{"formula": "CdHg2Se3", "sg": "Cmc21", "xc": "DFT-PBEsol", "formation energy [eV/atom]": -0.3}
{"formula": "Sr6S5Se", "sg": "C2/m", "xc": "DFT-PBEsol", "min. optical phonon freq. at Γ (imag. as negative) [cm⁻¹]": 97.01}